DFT results

Within ωB97M-V//PBE0-D3(BJ), the gas-phase reaction Li(iPr-amd) + H2O → Li(OH) + HiPr-amd (iPr-amd: N,N'-diisopropylacetamidinato) (remark: not checked against measurements; the saddle lies below the separated products; the reactants first form a complex; the barrier from the reactants' complex may be much higher) is found to have a ΔG‡ (298 K, 1 bar), one step, relative to separated reactants of -18 kJ/mol and a ΔG‡ (500 K, 1 bar), one step, relative to separated reactants of 13 kJ/mol.